Computed values

compound & case & theory & remark & Arrhenius activation energy for desorption of the gaseous product at 250 °C [eV] & log10 of the first-order rate constant for desorption of the gaseous product in s⁻¹ at 250 °C \\
\hline
amorphous HfO2 with 6.7 OH/nm² & reaction [C6H6N]* + LaCp3 → C5H5* + [C6H6N]La(C5H5)2 (LaCp3 = tris(cyclopentadienyl)lanthanum) at a full inhibitor layer of aniline (bound by aniline + OH* → C6H6N* + H2O; 4.2 per nm²), 1.19 nm² cell, gas at 10 Pa & transition-state theory on HSE06-D3(BJ)//r²SCAN+rVV10 & not checked against measurements; one patch of a glass that a learned potential made; with estimated vibrations & 1.60 & 4.2 \\